When a single Mn atom inserted into an amorphous SiCN:H network with 39 at.% H (in the 0 charge state, mean over the most stable site of each cell) is calculated with r2SCAN (remark: this method missed its lab check; the glass is a bond-switching model), the minimum interatomic distance to Mn is 1.87 Å.
We ran PBEsol on Mn on W's site at the 1/2⟨111⟩ 71° mixed dislocation in tungsten (W) (Im3̄m) (1/2⟨111⟩(110) slip system, dislocation line along ⟨111⟩, one defect every 8.2 Å along the dislocation) and found that its shortest bond length of Mn at the dislocation core is 2.37 Å, its Löwdin atomic charge of Mn at the dislocation core is 0.31 e, its distance from the dislocation core center to the most stable site is 1.3 Å and its excess Voronoi volume of its most stable site in the clean dislocation core is -3.1 %.